Calculated properties

SeSnTe(010) surface in #62, film 6.0 angstroms in thickness
functional: GGA-PBEsol
surface energy: 0.3 J/m²

Pt4S2Se3Te3 in #8, sheet, layer count 2
functional: N12
computed band gap: 0.0 eV

Sc3NiAl5 in P-62m, (10-10) surface, 5.8 Å film
functional: HSE06 hybrid DFT
remark: doubtful: it includes the strain energy of another functional's geometry
surface energy: 1.7 J/m²

As2CuNiSr2 in #187, Va_Cu (q = 0) defect, 24-atom supercell, elemental reference states
functional: GGA-PBEsol
defect formation energy: 0.7 eV

Co6SiGe2 in P-62m, Zn substituting for Ge, 1 in 6
functional: r2SCAN+rVV10
remark: doubtful
net spin moment of the cell: 22.56 μB

AuN2SiTi4 in #187
functional: DFT-LDA
density of states within about 0.4 eV of the Fermi level: 0.527 states/eV per atom

CuGa2Ir4Ni in #123, Ni_Ga (q = 0) defect (site 2 of 2), supercell of 32 atoms
functional: r2SCAN meta-GGA
density of states within about 0.4 eV of the Fermi level: 0.658 states/eV per atom
spin polarisation near the Fermi level: -19.91 %
net spin moment of the cell: 10.96 μB
largest spin moment on one atom: 1.143 μB

N2NbOY in #26
functional: r2SCAN+D3(BJ)
energy of formation: -2.1 eV per atom

AsS2Sn6Te3(010) surface in #12, film 12.7 angstroms in thickness
functional: HSE06 hybrid DFT
density of states within about 0.2 eV of the Fermi level: 0.237 states/eV per atom

CaPt2GaSi in Cmme, Fe substituting for Pt (5-fold site), 1 in 12
functional: r2SCAN+rVV10
remark: doubtful: it includes the strain energy of another functional's geometry
substitution energy: 2.6 eV

SnGe3 in C2, (100) surface, 10.4 Å film, hydrogen-capped
functional: GGA-PBEsol
surface energy relative to the bulk and H2 molecules: 0.369 J/m²

TiSnPtS6 in Cm, neutral Ti interstitial, 27-atom cell, from the pure elements
functional: r2SCAN meta-GGA
remark: doubtful: it includes the strain energy of another functional's geometry
defect formation energy: -1.9 eV

Al4As3InP2(010) surface in #8, film 8.0 angstroms in thickness
functional: HSE06 hybrid DFT
computed band gap: 2.0 eV

Cl2Se2Th in #12, sheet, layer count 2
functional: r2SCAN+D3(BJ)
mean electron mass: 1.52 electron masses

Al8CdMn3Si in #8, distant pair
functional: HSE06 hybrid DFT
remark: doubtful: it includes the strain energy of another functional's geometry
interaction energy of the pair (negative for attraction): -5.103 eV

Fe13Ge3 in #221
functional: BLYP
density of states within about 0.4 eV of the Fermi level: 0.879 states/eV per atom
spin polarisation near the Fermi level: -30.70 %
largest spin moment on one atom: 2.568 μB

CaCuO2 in #65
functional: WC
remark: doubtful: it includes the strain energy of another functional's geometry
energy of formation: -1.8 eV per atom

ScTiPd2 in P4/mmm, neutral Sc vacancy, 32-atom cell, from the pure elements
functional: vdW-DF3-opt2
remark: doubtful: it includes the strain energy of another functional's geometry
defect formation energy: 1.8 eV

S3Ti2V in #182
functional: DFT-LDA
density of states within about 0.4 eV of the Fermi level: 0.698 states/eV per atom

hexagonal perovskite Ba5O15Ta4, Au_Ta defect (3-fold site), 1 out of 4
functional: r2SCAN meta-GGA
lattice constant a: 5.783 Å
lattice constant c: 11.89 Å
mean distance from the doped site to its 3 nearest neighbours: 1.944 Å
change in volume per atom: -0.202 %

Al2Co3GeTi2W in #6
functional: HSE06 hybrid DFT
computed band gap: 0.0 eV

Ge3MgO8Zn in #8, Mg_i (q = 0) defect, 26-atom supercell, elemental reference states
functional: HSE06 hybrid DFT
remark: doubtful: it includes the strain energy of another functional's geometry
defect formation energy: 1.0 eV

Ru2Co2CuAl5 in P4/mmm
functional: r2SCAN meta-GGA
density of states within about 0.4 eV of the Fermi level: 0.383 states/eV per atom

AgBa2LiPd2Zn2 in #6
functional: r2SCAN+D3(BJ)-ATM
volume: 24 Å³ per atom

BiLa14Mg in #123, La_i (q = 0) defect, 32-atom supercell, elemental reference states
functional: HSE06 hybrid DFT
remark: doubtful: it includes the strain energy of another functional's geometry
defect formation energy: 1.2 eV

Cd5SSeTe3 in Cm, neutral Se interstitial, 30-atom cell
functional: HSE06 hybrid DFT
computed widest gap near the Fermi level: 1.212 eV
computed gap between filled and empty levels: 1.212 eV

Ga2In6Se7Te in #8, sheet, layer count 2
functional: HSE12
computed band gap: 2.1 eV

Bi4Br3Ca4IO8 in #8
functional: r2SCAN meta-GGA
hole mass (harmonic mean over directions): 1.747 m_e

CoLa3Sn in #221, Ir_Co defect, 1 out of 8
functional: GGA-PBEsol
remark: doubtful
substitution energy: -0.4 eV

Mo6Ta2Ti(10-10) surface in #162, film 13.3 angstroms in thickness
functional: r2SCAN meta-GGA
mean distance to the nearest neighbour: 2.655 Å
distance between the film's outermost nuclei: 11.17 Å
shortest distance between two atoms: 2.586 Å

Si5Sn in #1, Va_Si (q = 0) defect (site 6 of 10), supercell of 36 atoms
functional: r2SCAN meta-GGA
mean outward shift of the defect site's first shell of neighbours: -0.596 Å
largest shift of a host atom: 2.215 Å

Ca2PtSi in #160, Al_Pt defect, 1 out of 7
functional: GGA-PBEsol
remark: doubtful
substitution energy: 1.8 eV